Within DFT (PBEsol), intermetallic RuNiAl<sub>4</sub> (I4/mmm) is found to have a lattice constant a of 5.928 Å, a c lattice constant of 5.412 Å, a crystal density of 4.673 g/cc, an average nearest-neighbor distance of 2.495 Å, a shortest Ni nearest-neighbour distance of 2.495 Å and a longest Ni–neighbour distance in the first coordination sphere of 2.706 Å.

Within DFT (PBEsol), ScTaSbP (P-6m2) (uniaxially strained by -2.4% along [1-100]) is found to have a lattice constant a of 3.604 Å, a c lattice constant of 13.36 Å, a crystal density of 8.238 g/cc, an average nearest-neighbor distance of 2.580 Å, a shortest Ta nearest-neighbour distance of 2.459 Å and a longest Ta–neighbour distance in the first coordination sphere of 2.474 Å.

In the lab, SnSb2Te4 (trigonal, R-3m) at ambient pressure shows a density of 6.493 g/cm³ (calculated from lattice parameters). SnSb<sub>2</sub>Te<sub>4</sub> (I-4m2) (external pressure of 4 GPa) was studied in DFT (PBE), where its lattice constant a equals 6.061 Å, its c lattice constant equals 11.97 Å, its crystal density equals 6.590 g/cc, its average nearest-neighbor distance equals 3.004 Å and its average nearest-neighbor distance at the 6-coordinate Sb site equals 3.030 Å.

In experiments on unstrained V2H (β1, tetragonal, I41/amd), a = 6.035 Å (neutron diffraction). Within DFT (r2SCAN), V<sub>2</sub>H (vanadium hydride) (I4<sub>1</sub>/amd) (-3% equibiaxial strain in (001)) is found to have a lattice constant a of 5.678 Å, a c lattice constant of 6.812 Å, a crystal density of 6.225 g/cc, an average nearest-neighbor distance of 1.826 Å, a shortest V nearest-neighbour distance of 1.826 Å and a longest V–neighbour distance in the first coordination sphere of 1.826 Å.

Within PBE+U, Gd<sub>3</sub>WB<sub>6</sub>Si (Cmcm) is found to have a lattice constant a of 3.585 Å, a b lattice parameter of 16.15 Å and a c lattice constant of 9.890 Å.

HfTi3Si8 (Amm2) was studied in DFT (r2SCAN), where its lattice constant a equals 7.165 Å, its b lattice parameter equals 3.565 Å, its c lattice constant equals 13.83 Å, its crystal density equals 5.141 g/cc, its average nearest-neighbor distance equals 2.499 Å and its shortest Ti nearest-neighbour distance equals 2.582 Å.

Si<sub>3</sub>C<sub>2</sub>Ge (Cmc2<sub>1</sub>) was studied in DFT (PBEsol), where its lattice constant a equals 3.034 Å, its b lattice parameter equals 20.40 Å, its c lattice constant equals 5.069 Å, its crystal density equals 3.829 g/cc, its average nearest-neighbor distance equals 1.977 Å and its shortest C nearest-neighbour distance equals 1.870 Å.

PtNiAlAs (platinum nickel aluminum arsenide) (Pmn2<sub>1</sub>) (-0.75% equibiaxial strain in (001)) was studied in DFT (PBE), where its lattice constant a equals 3.675 Å, its b lattice parameter equals 5.513 Å, its c lattice constant equals 5.975 Å, its crystal density equals 9.758 g/cc, its average nearest-neighbor distance equals 2.470 Å and its shortest As nearest-neighbour distance equals 2.455 Å.

Within r2SCAN+rVV10, Mn<sub>2</sub>P<sub>2</sub>S<sub>3</sub>Se<sub>3</sub> (R3) is found to have a lattice constant a of 6.197 Å, a c lattice constant of 19.69 Å, a crystal density of 3.841 g/cc and an average nearest-neighbor distance of 2.209 Å.

TiNbGe2Si2 (F222) was studied in DFT (PBEsol), where its lattice constant a equals 4.887 Å, its b lattice parameter equals 8.430 Å, its c lattice constant equals 8.670 Å, its crystal density equals 6.364 g/cc, its average nearest-neighbor distance equals 2.572 Å and its shortest Ge nearest-neighbour distance equals 2.558 Å.

AuCu2Sn (Pmmn) was studied in DFT (r2SCAN), where its lattice constant a equals 4.388 Å, its b lattice parameter equals 5.838 Å, its c lattice constant equals 4.918 Å, its crystal density equals 11.67 g/cc, its average nearest-neighbor distance equals 2.699 Å and its shortest Sn nearest-neighbour distance equals 2.759 Å.

Within PBE+U, LiAlVO<sub>4</sub> (lithium aluminum vanadium oxide) (Imma) is found to have a lattice constant a of 5.785 Å, a b lattice parameter of 5.904 Å and a c lattice constant of 8.170 Å.

WMoCuAl5 (P4/mmm) was studied in DFT (PBE), where its lattice constant a equals 3.775 Å, its c lattice constant equals 8.289 Å, its crystal density equals 6.722 g/cc, its average nearest-neighbor distance equals 2.670 Å, its shortest W nearest-neighbour distance equals 2.670 Å and its longest W–neighbour distance in the first coordination sphere equals 2.735 Å.

SrPbSn<sub>2</sub>O<sub>6</sub> (strontium lead tin oxide) (Amm2) was studied in DFT (PBE), where its lattice constant a equals 4.191 Å, its b lattice parameter equals 8.203 Å, its c lattice constant equals 8.125 Å, its crystal density equals 7.469 g/cc and its average nearest-neighbor distance equals 2.176 Å.

Within DFT (PBE), intermetallic Pd<sub>3</sub>AuInSn (P3m1) is found to have a lattice constant a of 4.619 Å, a c lattice constant of 5.719 Å, a crystal density of 11.78 g/cc and an average nearest-neighbor distance of 2.751 Å.

In8Te3Se3S2 (P3m1) was studied in PBE+D3(BJ), where its lattice constant a equals 4.109 Å, its c lattice constant equals 33.72 Å, its crystal density equals 5.396 g/cc, its average nearest-neighbor distance equals 2.704 Å, its shortest S nearest-neighbour distance equals 2.592 Å and its longest S–neighbour distance in the first coordination sphere equals 2.594 Å.

Within rev-vdW-DF2, SnGeSe<sub>2</sub> (Pmc2<sub>1</sub>) (+1.5% equibiaxial strain in (001)) is found to have a lattice constant a of 4.091 Å, a b lattice parameter of 4.514 Å, a c lattice constant of 11.22 Å, a crystal density of 5.596 g/cc, an average nearest-neighbor distance of 2.642 Å and a shortest Se nearest-neighbour distance of 2.554 Å.

Within DFT (PBEsol), CdZn<sub>3</sub>O<sub>4</sub> (cadmium zinc oxide) (R3m) (-1.5% equibiaxial strain in (0001)) is found to have a lattice constant a of 3.236 Å, a c lattice constant of 33.37 Å, a crystal density of 6.134 g/cc, an average nearest-neighbor distance of 1.978 Å, a shortest O nearest-neighbour distance of 1.931 Å and a longest O–neighbour distance in the first coordination sphere of 2.186 Å.

In<sub>2</sub>PAs (P-4m2) was studied in DFT (PBE), where its lattice constant a equals 4.292 Å, its c lattice constant equals 6.072 Å, its crystal density equals 4.982 g/cc and its average nearest-neighbor distance equals 2.614 Å.

Fe<sub>3</sub>Co<sub>3</sub>Pb<sub>2</sub>C<sub>2</sub> (iron cobalt lead carbide) (Pmmm) (+0.5% equibiaxial strain in (100)) was studied in DFT (PBEsol), where its lattice constant a equals 3.834 Å, its b lattice parameter equals 3.883 Å, its c lattice constant equals 7.773 Å, its crystal density equals 11.23 g/cc, its average nearest-neighbor distance equals 2.088 Å and its shortest Fe nearest-neighbour distance equals 1.917 Å.

KVSn<sub>3</sub>O<sub>8</sub> (potassium vanadium tin oxide) (Cm) was studied in PBE+U, where its lattice constant a equals 14.79 Å, its b lattice parameter equals 3.222 Å, its c lattice constant equals 10.49 Å and its β (conventional cell) equals 133.8 degrees.

As measured, unstrained Li2BeSiO4 (liberite, Pc) has a density of 2.688 g/cm³. Within DFT (PBEsol), Li2BeSiO4 (C2221) (-1.5% biaxial strain in the (001) plane) is found to have a lattice constant a of 6.756 Å, a b lattice parameter of 6.817 Å, a c lattice constant of 6.193 Å, a crystal density of 2.677 g/cc, an average nearest-neighbor distance of 1.706 Å and a shortest Si nearest-neighbour distance of 1.633 Å.

HfZrTi2O8 (Pmm2) was studied in DFT (PBEsol), where its lattice constant a equals 3.455 Å, its b lattice parameter equals 3.494 Å, its c lattice constant equals 10.29 Å, its crystal density equals 6.595 g/cc and its average nearest-neighbor distance equals 1.977 Å.

Within PBE+D3(BJ), Mo<sub>2</sub>S<sub>3</sub>Te (P3m1) is found to have a lattice constant a of 3.232 Å, a c lattice constant of 24.87 Å, a crystal density of 6.134 g/cc, an average nearest-neighbor distance of 2.458 Å, a shortest Mo nearest-neighbour distance of 2.394 Å and a longest Mo–neighbour distance in the first coordination sphere of 2.704 Å.